DFT results

GGA-PBEsol run on Ti diffusion along the Σ3(112)[1-10] symmetric tilt GB in bcc W (remark: the same calculation in r2SCAN missed its lab check) finished: segregation energy from the energetically most favorable site in bulk tungsten (negative if exothermic) = 0.14 eV
PBEsol ΔSCF on r²SCAN+rVV10 geometries run on (101) surface of α-cristobalite SiO2 with NH2 at a coverage of 4.9 nm⁻², surface Si atom (bonded to 3 O, and to O of the adsorbate; 1.6 Å below the adsorbate-free surface's top heavy atom) beside reacted O3 (split into H2NO (with NH2 from the slab, with no bond to the surface) and O2 (on Si)), at a coverage of 0.61/nm² (remark: its lab check passed, but had no case like this; one of several forms of this termination; the surface is metastable, as it has a lower form; other products may be lower) finished: binding energy E_b of the silicon 2p3/2 level with respect to the vacuum level of the surface without adsorbates (calibrated to one measured line) = 106.87 eV, ΔBE(Si 2p3/2) vs. the substrate peak = 0.08 eV
r²SCAN run on O vacancy in the vicinity of the a-SiO2/a-Al2O3 interface, 5.2 Å into the amorphous Al2O3 from interface 1, total charge +2, reaction: H in the O vacancy + H on a nearby anion → the vacancy + H2 (remark: one path at one site in one model; an end point may not be fully relaxed; may include a change elsewhere in the stack; only H's modes are counted, with one too many at the saddle; not checked against measurements) finished: ΔZPE of the forward barrier for H = -0.054 eV, ΔE_ZPE‡ (forward, D) = -0.038 eV, ΔZPE of the reverse barrier with hydrogen = 0.009 eV, zero-point energy correction to the reverse barrier for deuterium = 0.006 eV, zero-point vibrational energy (ZPVE) correction to the energy of reaction, with H = -0.063 eV, ZPE correction to ΔE_rxn with D in place of H = -0.044 eV
detailed balance with unit sticking on r²SCAN+rVV10//rev-vdW-DF2 run on AlCpCl2 adsorbed on Al/Cu-terminated η2-CuAl(001) (axes b < c < a) (remark: the same calculation in rev-vdW-DF2 missed its lab check on binding energies) finished: base-10 logarithm of the desorption rate constant in s⁻¹ at 200 °C = -6.2, base-10 logarithm of the desorption rate constant in s⁻¹ at 300 °C = -2.2, base-10 logarithm of the desorption rate constant in s⁻¹ at 400 °C = 0.7